Relaxed structures from a DFT study of these cases:
- C on O's site with added H near the interface of amorphous Al2O3 on amorphous InGaZnO4
- C on O's site near the interface of amorphous Al2O3 on amorphous InGaZnO4

They can include metastable forms and reference structures, such as a clean host or a free molecule. Learned potentials proposed many of the starting structures, and made any amorphous part.

A periodic cell (Al52CGa20HIn20O157Zn20, charge +4, net moment 1 μB), relaxed in r2SCAN:
271
Lattice="11 0 0 0 11 0 0 0 25.6374" pbc="T T T"
Ga 8.383 3.73 0.148
O 0.372 10.152 0.128
O 7.5 9.547 0.272
In 2.508 3.785 0.375
Zn 3.616 0.56 0.744
O 5.683 7.186 0.723
Zn 6.984 0.356 0.914
O 9.161 5.331 0.902
In 9.433 9.297 0.92
Ga 5.671 5.227 1.041
In 0.118 6.158 1.12
In 3.593 7.564 1.093
O 1.432 7.87 1.144
O 5.792 3.203 1.231
Zn 10.873 2.699 1.344
O 3.778 5.284 1.284
O 8.99 2.693 1.614
O 3.392 9.827 1.743
O 3.139 2.203 1.75
Zn 1.427 9.818 1.807
O 0.896 4.268 1.996
O 0.585 0.985 2.187
Zn 8.182 6.237 2.264
O 8.74 10.766 2.377
O 9.172 7.865 2.519
O 6.485 5.567 2.74
O 5.964 0.587 2.759
Ga 5.839 2.463 2.856
Ga 2.045 1.722 3.116
Ga 10.292 0.213 3.248
Zn 3.686 5.116 3.22
O 3.983 7.155 3.199
O 0.5 6.589 3.336
Zn 9.014 2.913 3.497
O 0.274 9.599 3.503
In 4.168 9.975 3.665
Ga 0.717 4.698 3.805
O 4.582 3.483 3.951
Ga 10.319 7.952 3.957
O 7.188 2.842 4.08
In 7.396 10.57 4.1
O 2.726 0.402 4.238
Zn 2.225 7.224 4.168
O 1.28 2.924 4.252
In 5.908 6.998 4.258
O 5.907 9.131 4.32
O 9.987 4.29 4.501
O 9.865 1.322 4.615
O 2.334 5.315 4.682
H 3.027 2.561 4.949
C 4.044 2.921 5.058
O 7.804 6.721 5.131
O 2.869 8.794 5.061
Zn 1.443 10.109 5.052
O 8.889 9.723 5.319
Zn 0.148 2.578 5.739
O 10.537 7.641 5.727
O 4.808 2.145 5.809
Ga 6.647 2.478 5.787
In 8.743 5.031 5.937
O 7.188 0.729 5.975
O 4.899 6.548 6.096
In 2.598 4.267 6.525
In 9.556 0.337 6.563
In 8.628 8.08 6.675
O 0.646 10.629 6.7
In 3.896 8.203 6.849
O 7.173 3.908 6.852
Zn 2.864 0.804 7.012
O 1.759 2.335 7.007
O 9.743 2.49 7.095
O 0.695 4.745 7.189
Zn 0.214 6.559 7.2
O 4.197 10.345 7.214
Zn 5.705 5.341 7.367
O 9.155 6.172 7.617
O 1.839 7.716 7.613
O 6.953 8.708 7.748
In 6.432 10.751 7.72
O 4.184 4.196 7.845
Ga 0.857 9.304 7.959
O 8.495 0.237 8.382
O 10.186 8.715 8.446
O 6.122 1.84 8.514
In 8.165 2.447 8.546
In 0.288 3.246 8.673
Ga 4.471 2.651 8.766
O 3.44 1.126 9.021
O 4.295 8.244 8.963
O 6.218 5.847 9.219
Ga 3.901 10.124 9.198
Zn 8.305 5.526 9.272
O 2.005 9.842 9.334
O 10.996 1.276 9.419
Zn 2.339 7.466 9.545
O 9.287 3.888 9.594
In 6.377 8.136 9.703
O 5.704 10.36 9.764
Zn 1.701 0.692 9.973
O 1.745 3.911 10.022
Ga 10.033 7.894 10.117
O 0.546 6.881 10.34
O 8.307 7.181 10.33
In 9.54 0.188 10.389
O 4.594 3.416 10.477
Ga 4.913 5.25 10.455
Zn 6.157 1.129 10.587
O 8.004 1.642 10.594
O 3.41 6.378 10.692
Ga 2.879 3.07 11.275
O 9.893 9.357 11.257
In 1.161 5.312 11.635
O 2.246 1.411 11.655
In 9.162 2.962 11.731
O 3.423 9.338 11.771
O 5.95 8.508 11.948
Ga 4.293 7.521 11.966
O 5.566 5.949 12.062
Zn 7.631 6.399 12.129
O 5.224 1.199 12.226
O 0.003 3.602 12.277
O 10.134 0.971 12.379
O 8.194 4.637 12.445
Zn 4.949 10.327 12.488
O 2.827 4.303 12.599
Ga 0.913 1.227 12.907
Ga 9.87 9.01 13.081
O 8.358 7.864 13.261
Ga 2.297 9.089 13.262
O 0.568 8.259 13.386
Zn 4.386 4.918 13.475
O 3.297 7.337 13.464
Ga 5.99 2.017 13.65
O 0.445 5.612 13.614
O 7.862 2.181 13.655
Ga 6.728 8.496 13.81
O 1.523 10.733 13.807
O 5.917 3.822 13.971
Al 0.034 3.968 14.101
Al 7.758 4.091 14.072
O 6.248 10.235 14.075
O 0.717 2.311 14.356
O 9.556 10.054 14.548
Al 0.617 6.976 14.63
In 9.362 1.166 14.816
O 9.401 3.737 14.883
O 7.489 5.625 15.028
O 3.111 9.243 15.046
O 5.754 7.643 15.222
O 5.367 1.49 15.345
O 4.16 5.711 15.338
Al 3.651 7.523 15.299
O 10.208 7.286 15.616
Al 1.93 10.451 15.564
O 3.064 3.391 15.747
O 1.984 6.763 15.668
Al 6.21 10.973 15.69
Al 5.857 5.748 15.842
O 0.677 4.244 15.965
Al 2.457 5.046 16.034
Al 9.834 9.037 16.012
Al 1.391 2.498 16.065
Al 8.647 6.538 16.078
O 7.863 0.356 16.216
O 2.246 0.988 16.268
O 8.191 8.323 16.317
O 0.472 9.698 16.348
Al 4.616 2.8 16.358
O 10.535 1.888 16.584
Al 9.806 3.589 16.72
O 5.771 4.141 16.761
O 5.544 9.787 16.802
Al 6.539 8.27 16.936
O 8.963 5.173 17.2
O 8.094 2.835 17.279
O 3.96 7.684 17.256
O 6.713 6.434 17.362
Al 7.301 4.354 17.636
O 2.735 10.176 17.702
Al 7.933 1.172 17.789
O 2.483 5.229 17.8
Al 4.193 9.326 17.835
O 4.308 1.948 17.859
O 1.561 2.588 18.042
Al 2.659 1.054 18.104
Al 0.991 9.596 18.056
Al 2.745 6.883 18.304
O 6.51 0.552 18.645
Al 10.904 1.796 18.616
O 10.356 3.548 18.552
O 1.389 7.959 18.562
O 10.216 9.116 18.588
Al 1.206 4.303 18.684
O 6.788 8.532 18.714
O 0.885 0.214 18.845
O 9.334 0.841 18.807
O 0.182 5.733 19.103
Al 7.249 6.822 19.153
Al 9.482 5.056 19.308
O 8.985 6.845 19.345
Al 10.729 7.465 19.317
Al 5.117 1.537 19.397
O 7.493 4.76 19.35
O 4.576 9.363 19.625
Al 9.506 10.318 19.674
O 3.396 0.897 19.847
Al 6.422 9.99 19.779
O 3.519 6.738 19.889
O 2.052 4.193 20.293
O 5.934 2.851 20.402
O 5.993 6.427 20.354
O 0.522 1.915 20.513
O 8.026 10.158 20.543
Al 1.003 0.222 20.706
Al 4.856 7.781 20.709
Al 6.148 4.671 20.771
O 5.609 0.373 20.872
Al 3.834 10.507 20.935
Al 3.015 5.491 21.024
O 0.108 7.553 21.05
O 2.119 9.864 20.987
O 9.69 4.744 21.08
O 10.493 10.418 21.106
Al 1.43 3.026 21.454
O 6.187 8.793 21.467
Al 6.498 1.716 21.709
O 4.43 4.615 21.675
Al 0.108 5.805 21.816
Al 1.707 8.17 21.791
O 3.641 8.202 22.004
O 1.881 6.307 22.079
Al 7.607 9.528 22.133
O 8.18 2.199 22.185
Al 8.743 3.936 22.332
O 7.165 4.8 22.314
O 2.804 2.394 22.431
O 0.604 4.04 22.566
Al 10.551 10.089 22.828
O 3.991 10.882 22.774
O 0.969 0.469 22.883
Al 4.197 3.373 22.915
O 9.069 8.941 22.953
O 7.081 0.021 23.117
O 5.622 2.325 23.144
Al 2.635 0.839 23.279
O 10.19 5.995 23.341
O 0.795 8.836 23.286
Al 4.184 7.887 23.63
Al 8.349 1.27 23.728
Al 6.625 5.729 23.734
O 5.077 6.425 23.704
Al 5.418 10.786 23.836
Al 9.369 7.414 23.861
O 9.811 0.354 24.041
O 9.264 3.682 24.073
Al 10.998 4.238 24.17
O 7.655 7.106 24.294
O 5.402 9.078 24.265
Al 0.511 0.791 24.739
O 4.102 3.445 24.688
O 2.883 8.105 24.784
O 2.333 0.745 24.975
Al 1.107 8.498 25.02
O 0.452 2.578 25.127
Al 5.73 2.606 25.077
O 6.702 4.569 25.128
O 7.52 1.945 25.165
O 1.118 5.163 25.177
Al 6.578 8.201 25.246
O 5.28 0.761 25.344
O 10.319 7.806 25.323

A periodic cell (Al52CGa20HIn20O157Zn20, charge +2, net moment 1 μB), relaxed in r2SCAN:
271
Lattice="11 0 0 0 11 0 0 0 25.6374" pbc="T T T"
O 0.288 9.893 0.243
Ga 8.251 3.671 0.324
O 7.568 9.421 0.252
In 2.548 3.887 0.449
Zn 6.902 0.207 0.549
Zn 3.509 0.466 0.595
O 5.696 7.157 0.727
In 9.442 9.015 1.008
Ga 5.662 5.237 1.059
O 8.997 5.221 1.12
In 10.947 6.095 1.096
In 3.53 7.431 1.095
O 1.365 7.68 1.122
O 5.876 3.069 1.203
O 3.817 5.311 1.304
O 3.045 2.137 1.545
O 3.374 9.722 1.482
O 8.997 2.567 1.636
Zn 10.901 2.88 1.643
O 0.398 0.967 1.735
Zn 1.502 9.607 1.833
O 0.908 4.437 2.206
O 5.861 0.118 2.307
O 9.76 7.458 2.5
O 8.922 10.45 2.488
Ga 5.699 1.952 2.609
O 6.408 5.409 2.813
Zn 8.529 5.739 2.958
Ga 10.468 0.234 3.11
O 4.229 7.653 3.125
Ga 2.791 1.968 3.334
In 4.27 9.807 3.388
Zn 8.668 2.686 3.5
O 0.502 9.689 3.531
O 4.5 2.612 3.84
O 1.274 6.765 3.805
O 2.8 0.235 3.875
Ga 1.481 4.912 3.909
Ga 10.867 7.931 3.917
In 7.437 10.622 3.945
O 7.055 1.743 3.959
Zn 5.013 4.508 3.971
In 6.076 7.168 4.048
O 9.355 4.293 4.304
O 1.681 2.931 4.433
O 10.067 1.41 4.462
O 5.985 9.263 4.524
O 3.274 5.143 4.585
Zn 3.032 7.132 4.654
O 8.011 6.824 4.774
Zn 1.726 10.192 5.106
Zn 10.795 3.16 5.327
O 3.195 8.944 5.345
O 6.335 4.073 5.378
Ga 6.161 2.248 5.648
O 8.596 10.08 5.593
O 10.663 8.077 5.711
H 3.752 0.94 5.751
O 0.841 4.816 5.817
In 8.216 4.987 5.901
O 5.207 6.737 5.957
C 4.738 0.985 6.213
In 2.702 3.823 6.213
In 9.67 0.618 6.491
In 8.719 8.187 6.538
O 7.608 1.561 6.614
In 4.849 8.668 6.634
Zn 0.234 6.405 6.679
O 0.722 10.625 6.721
O 5.059 10.84 6.867
O 10.163 2.613 7.122
Zn 5.654 5.291 7.248
O 9.342 6.223 7.264
O 4.352 3.889 7.412
O 1.594 7.417 7.585
O 6.934 8.759 7.599
O 2.13 2.523 7.732
O 7.442 4.429 7.782
Ga 0.713 9.022 7.757
Zn 1.771 0.653 8.012
In 6.859 10.908 7.971
O 10.002 8.765 8.411
O 8.845 0.328 8.475
In 8.123 2.576 8.479
Ga 4.263 2.42 8.557
O 4.321 8.469 8.684
O 6.047 1.822 8.815
In 0.341 3.115 8.837
Zn 8.573 5.517 8.967
O 5.828 6.081 9.105
O 3.462 0.743 9.157
O 1.845 9.618 9.232
Zn 2.231 7.469 9.392
In 6.353 8.069 9.544
O 0.4 1.084 9.56
O 9.486 3.854 9.646
Ga 3.983 10.004 9.614
O 5.924 10.222 9.916
O 1.577 4.199 10.058
Ga 9.939 7.955 10.071
O 4.306 3.458 10.208
O 8.253 7.068 10.18
Ga 4.736 5.254 10.287
In 9.665 0.245 10.413
O 0.432 6.985 10.419
Zn 1.893 0.145 10.555
Zn 6.188 1.255 10.648
O 8.083 1.69 10.591
O 3.368 6.553 10.609
Ga 2.723 3.242 11.178
O 9.754 9.367 11.282
O 3.334 9.758 11.552
O 2.249 1.596 11.737
In 9.175 3.026 11.721
In 0.991 5.456 11.694
O 5.498 5.78 11.969
Zn 7.606 6.381 12
Ga 4.355 7.296 12.002
O 5.816 8.444 12.103
O 5.278 1.211 12.276
O 10.149 0.997 12.405
O 0.013 3.619 12.372
O 2.762 4.458 12.543
O 8.195 4.667 12.477
Zn 5.072 10.315 12.452
Ga 0.888 1.399 12.928
Ga 9.816 9.015 13.106
O 8.318 7.83 13.226
Ga 2.3 9.205 13.186
O 3.24 7.538 13.371
O 0.562 8.351 13.394
Zn 4.367 4.74 13.464
Ga 6.048 1.98 13.713
O 7.906 2.205 13.729
O 0.288 5.715 13.653
O 1.544 10.838 13.745
Ga 6.722 8.476 13.861
O 5.926 3.79 13.992
Al 7.749 4.126 14.096
O 6.306 10.245 14.104
Al 10.994 4.047 14.18
O 0.618 2.343 14.434
O 9.517 10.021 14.614
Al 0.58 7.079 14.652
In 9.384 1.123 14.833
O 9.365 3.856 14.947
O 7.426 5.668 15.03
O 3.125 9.335 15
O 4.12 5.761 15.229
O 5.687 7.667 15.238
Al 3.63 7.602 15.263
O 5.369 1.482 15.393
Al 1.931 10.53 15.504
O 1.986 6.824 15.619
O 3.074 3.427 15.715
O 10.201 7.337 15.695
Al 6.219 10.964 15.723
Al 5.791 5.788 15.831
O 0.728 4.318 15.929
Al 2.462 5.097 16.003
Al 8.632 6.556 16.048
Al 1.375 2.564 16.088
Al 9.809 9.074 16.176
O 7.862 0.363 16.255
O 2.23 1.047 16.259
O 8.123 8.31 16.298
O 0.507 9.748 16.286
Al 4.588 2.801 16.376
O 10.466 1.928 16.595
Al 9.66 3.576 16.75
O 5.691 4.182 16.739
O 5.521 9.785 16.805
Al 6.489 8.26 16.96
O 8.869 5.204 17.209
O 3.909 7.717 17.246
O 7.979 2.876 17.3
O 6.602 6.436 17.387
Al 7.193 4.418 17.648
O 2.75 10.241 17.693
Al 7.864 1.204 17.812
O 2.489 5.26 17.78
Al 4.174 9.349 17.848
O 4.275 2.003 17.901
O 1.529 2.644 18.014
Al 1.019 9.658 17.991
Al 2.628 1.103 18.112
Al 2.699 6.917 18.305
O 10.121 9.157 18.368
O 10.299 3.579 18.497
O 1.345 8.019 18.501
O 6.44 0.565 18.631
Al 10.853 1.831 18.612
Al 1.145 4.357 18.629
O 6.725 8.538 18.725
O 0.843 0.244 18.782
O 9.283 0.871 18.789
O 0.107 5.807 18.836
Al 9.439 5.119 19.195
Al 7.184 6.833 19.183
Al 10.687 7.497 19.214
O 8.931 6.91 19.312
O 7.435 4.822 19.35
Al 5.092 1.571 19.453
O 4.528 9.375 19.63
Al 9.452 10.317 19.599
Al 6.353 10.008 19.795
O 3.317 0.951 19.86
O 3.419 6.766 19.914
O 1.854 4.272 20.323
O 0.433 1.938 20.402
O 5.976 2.846 20.437
O 5.92 6.434 20.378
O 7.979 10.187 20.487
Al 0.953 0.214 20.669
Al 4.807 7.801 20.737
Al 6.131 4.663 20.806
O 2.075 9.785 20.828
O 5.542 0.398 20.863
O 9.751 4.76 20.909
O 0.11 7.516 20.947
Al 3.74 10.538 20.909
Al 2.927 5.502 21.048
O 10.445 10.329 21.015
Al 1.27 3.013 21.452
O 6.161 8.826 21.458
O 4.354 4.603 21.636
Al 6.585 1.686 21.8
Al 0.027 5.822 21.776
Al 1.66 8.192 21.753
O 3.587 8.19 22.022
O 1.782 6.28 22.143
Al 7.582 9.625 22.115
O 8.265 2.342 22.218
O 7.184 4.854 22.311
Al 8.884 4.199 22.369
O 0.962 0.492 22.479
O 2.668 2.477 22.482
O 0.356 3.941 22.612
O 3.839 10.931 22.727
Al 10.599 10.235 22.824
Al 4.129 3.379 22.906
O 6.971 0.101 22.99
O 9.044 9.065 22.963
O 5.602 2.413 23.11
O 9.77 5.942 23.066
Al 2.434 0.859 23.261
O 0.766 8.874 23.254
Al 4.128 7.86 23.646
Al 6.578 5.718 23.739
O 5.023 6.399 23.683
Al 9.249 7.454 23.741
Al 5.326 10.78 23.691
Al 8.697 1.706 23.833
O 9.985 0.506 24.162
O 9.273 3.531 24.21
O 7.573 7.126 24.231
O 5.347 9.087 24.248
Al 0.06 3.904 24.314
O 4.054 3.446 24.678
O 2.808 7.99 24.764
O 2.101 0.529 24.914
Al 5.69 2.594 25.014
Al 1.047 8.384 24.988
O 7.49 1.903 25.141
O 6.663 4.553 25.134
O 5.173 0.763 25.184
O 0.995 5.104 25.184
O 10.271 7.636 25.187
Al 6.526 8.176 25.225
O 0.521 2.562 25.36
Al 0.413 0.726 25.493

A periodic cell (Al52CGa20HIn20O157Zn20, charge +1, net moment 2 μB), relaxed in r2SCAN:
271
Lattice="11 0 0 0 11 0 0 0 25.6374" pbc="T T T"
O 7.586 9.468 0.199
O 0.299 9.897 0.22
Ga 8.311 3.774 0.303
In 2.574 3.924 0.504
Zn 6.981 0.258 0.642
Zn 3.554 0.534 0.704
O 5.705 7.175 0.666
In 9.425 9.053 1.035
O 5.812 3.219 1.126
Ga 5.688 5.276 1.063
O 9.001 5.34 1.099
In 3.57 7.487 1.076
O 1.393 7.706 1.153
O 3.836 5.369 1.306
In 10.987 6.118 1.258
O 9.085 2.654 1.559
Zn 10.988 2.873 1.632
O 3.355 9.771 1.551
O 0.429 0.953 1.706
O 3.069 2.196 1.663
Zn 1.479 9.638 1.846
O 0.984 4.402 2.228
O 5.822 0.276 2.283
O 8.812 10.611 2.362
Ga 5.745 2.107 2.519
O 9.693 7.573 2.562
O 6.395 5.513 2.829
Ga 10.393 0.26 3.032
Zn 8.504 5.803 2.986
O 4.267 7.649 3.081
Ga 2.835 2.062 3.475
Zn 8.851 2.866 3.472
O 0.445 9.74 3.523
In 4.238 9.82 3.469
O 1.012 6.659 3.736
O 7.137 2.068 3.75
O 4.6 2.703 3.856
Zn 4.952 4.691 3.97
Ga 1.313 4.8 4.044
Ga 10.782 8.016 4.019
In 7.366 10.871 3.97
O 2.935 0.352 4.06
In 6.133 7.303 4.118
O 9.475 4.52 4.17
Zn 2.846 7.077 4.259
O 10.097 1.454 4.375
O 6.036 9.357 4.353
O 1.627 2.935 4.534
O 3.185 5.157 4.659
O 8.016 6.795 4.895
O 2.89 8.828 5.099
Zn 1.675 10.349 5.088
O 8.745 9.913 5.298
Ga 5.874 2.396 5.439
O 6.346 4.212 5.395
O 6.908 0.905 5.924
Zn 0.073 2.994 5.862
O 0.824 4.883 5.933
O 5.205 6.849 5.939
O 10.724 8.155 5.863
In 8.416 4.819 5.952
In 9.482 0.606 6.215
H 3.6 1.541 6.293
In 8.655 8.12 6.49
C 4.26 2.344 6.64
O 9.293 2.789 6.638
In 2.699 4.102 6.605
O 0.655 10.794 6.69
Zn 0.279 6.471 6.792
In 3.929 8.182 6.816
Zn 5.69 5.284 6.974
O 4.451 10.241 7.127
O 9.405 6.207 7.34
O 1.231 2.75 7.548
O 1.768 7.566 7.541
Ga 0.729 9.132 7.615
In 6.509 10.691 7.556
O 7.282 4.514 7.839
O 7.154 8.688 7.795
O 3.961 5.208 7.893
O 8.607 0.431 8.082
Zn 1.629 0.9 8.053
In 8.069 2.561 8.415
Ga 4.464 2.331 8.596
O 10.168 9.002 8.615
O 6.191 1.695 8.688
O 4.212 8.21 8.925
Ga 3.958 10.135 8.925
Zn 8.469 5.535 9.004
O 1.979 9.751 9.044
O 3.326 0.949 9.184
In 0.298 3.138 9.501
Zn 2.292 7.684 9.514
O 9.334 3.748 9.616
O 5.762 10.279 9.642
O 0.344 1.017 9.677
Ga 4.405 5.299 9.689
In 6.317 8.146 9.664
In 9.616 10.873 9.841
O 6.014 6.102 10.036
O 4.506 3.444 10.105
O 1.943 4.124 10.085
Ga 10.073 7.887 10.14
O 8.434 7.051 10.2
O 0.619 6.969 10.383
Zn 2 0.027 10.647
Zn 6.336 0.928 10.561
O 8.229 1.322 10.55
O 3.305 6.43 10.753
Ga 3.06 3.087 11.257
O 9.877 9.381 11.276
In 1.422 5.496 11.671
O 2.209 1.579 11.772
In 9.046 2.751 11.796
Zn 7.452 6.176 11.797
O 5.668 8.633 11.768
O 3.035 9.758 11.772
O 10.924 3.722 11.973
Ga 4.38 7.297 11.996
O 5.284 1.208 12.138
O 8.104 4.5 12.408
Zn 4.832 10.333 12.425
O 3.039 4.342 12.563
O 10.178 1.193 12.837
O 5.747 6.396 12.909
Ga 0.996 1.362 13.123
O 8.224 7.759 13.104
Ga 9.701 8.9 13.052
Ga 2.192 9.162 13.313
O 3.231 7.498 13.411
O 0.489 8.264 13.412
Zn 4.496 4.941 13.549
Ga 5.955 1.979 13.638
O 0.596 5.578 13.614
Ga 6.501 8.181 13.644
O 7.815 2.163 13.737
Al 10.927 3.989 13.754
O 5.896 3.756 14.036
O 6.105 10.022 14.023
O 1.429 10.803 13.967
Al 7.726 4.086 14.084
O 1.017 2.74 14.312
O 9.458 9.918 14.544
Al 0.618 6.965 14.621
In 9.306 1.022 14.792
O 9.47 3.901 14.795
O 7.435 5.566 15.109
O 3.049 9.262 15.101
O 5.298 1.406 15.312
Al 3.628 7.557 15.316
O 4.108 5.741 15.376
O 5.704 7.63 15.359
O 10.182 7.211 15.578
Al 6.141 10.855 15.586
O 1.958 6.777 15.697
Al 1.895 10.46 15.68
O 3.065 3.426 15.85
Al 5.803 5.771 15.905
Al 9.805 8.961 15.987
Al 1.377 2.571 16.085
Al 2.482 5.079 16.117
Al 8.633 6.481 16.072
O 7.779 0.282 16.173
O 2.213 1.036 16.29
O 10.523 1.9 16.368
Al 4.61 2.757 16.363
O 8.207 8.236 16.412
O 0.405 9.677 16.399
O 0.691 4.291 16.451
Al 9.835 3.591 16.651
O 5.719 4.125 16.785
O 5.522 9.788 16.837
Al 6.523 8.258 16.961
O 8.058 2.804 17.169
O 8.933 5.149 17.226
O 3.911 7.718 17.291
O 6.653 6.406 17.433
Al 7.274 4.317 17.61
Al 7.886 1.143 17.723
O 2.679 10.189 17.695
Al 4.16 9.354 17.85
O 4.306 1.922 17.881
O 2.577 5.255 17.888
Al 2.634 1.078 18.125
O 1.51 2.532 18.113
Al 0.933 9.591 18.106
Al 2.735 6.919 18.336
O 10.255 3.473 18.525
Al 1.106 4.316 18.456
O 1.34 7.944 18.571
O 10.167 9.076 18.63
O 6.501 0.555 18.656
O 9.309 0.805 18.727
Al 10.875 1.793 18.735
O 6.769 8.525 18.745
O 0.822 0.186 18.893
O 0.086 5.731 18.932
Al 9.424 4.994 19.247
Al 7.202 6.805 19.173
Al 10.665 7.42 19.225
O 7.465 4.713 19.338
Al 5.123 1.535 19.435
O 8.941 6.811 19.428
O 4.546 9.367 19.636
Al 9.464 10.317 19.676
Al 6.386 9.996 19.79
O 3.34 0.922 19.86
O 3.467 6.787 19.935
O 1.832 4.241 20.274
O 5.964 2.81 20.449
O 5.944 6.393 20.361
O 0.399 1.898 20.524
O 7.982 10.212 20.547
Al 0.954 0.185 20.758
Al 6.135 4.622 20.769
Al 4.844 7.779 20.752
O 5.551 0.366 20.868
Al 2.938 5.448 20.923
O 2.099 9.778 20.866
Al 3.782 10.539 20.926
O 9.746 4.625 20.982
O 0.136 7.446 21.016
O 10.444 10.312 21.112
Al 1.321 3.016 21.446
O 6.187 8.785 21.475
O 4.328 4.58 21.6
Al 6.564 1.646 21.814
Al 0.002 5.662 21.846
Al 1.742 8.263 21.829
O 1.744 6.333 21.988
O 3.609 8.193 22.046
O 8.236 2.302 22.243
Al 7.579 9.611 22.157
O 7.153 4.838 22.295
Al 8.787 4.114 22.387
O 2.698 2.43 22.46
O 0.997 0.43 22.57
O 0.55 4.035 22.657
O 3.867 10.919 22.751
Al 4.124 3.379 22.898
Al 10.594 10.226 22.908
O 6.958 0.088 23.02
O 9.056 9.056 22.999
O 5.598 2.42 23.11
O 9.774 5.945 23.093
Al 2.476 0.851 23.312
O 0.766 8.833 23.279
O 5.008 6.383 23.621
Al 6.577 5.747 23.714
Al 4.156 7.864 23.666
Al 9.266 7.449 23.792
Al 5.33 10.795 23.758
Al 8.692 1.695 23.872
O 9.983 0.509 24.192
O 9.322 3.525 24.156
O 7.563 7.159 24.19
Al 0.104 3.942 24.338
O 5.343 9.093 24.27
O 4.038 3.475 24.663
O 2.804 7.975 24.751
O 2.169 0.541 24.973
Al 5.694 2.626 24.997
Al 1.037 8.361 25.032
O 6.728 4.608 25.095
O 5.179 0.807 25.213
O 7.491 1.947 25.16
O 10.273 7.642 25.237
Al 6.558 8.212 25.22
O 0.581 2.568 25.322
O 0.982 5.147 25.253
Al 0.458 0.733 25.494
